When the band of the Ga-O stretch of OH bonded to Ga (one mode per cell) at the reacting site after the step Ga-O-H* + HfCl4 → Ga-O-HfCl3* + HCl (earlier: GaMe3 binds at O-H and loses Me as CH4, then H2O replaces the grafted group's Me with OH, releasing CH4 (twice)) on α-cristobalite SiO2(101) surface with 4.9 single silanol groups per nm² (supercell cross-section 1.6 nm²) is calculated with r2SCAN+rVV10 (remark: such values missed their lab check in r2SCAN+rVV10; the product may have lower forms; less sure, as it couples to atoms that were held), the ω_harm is 673 1/cm.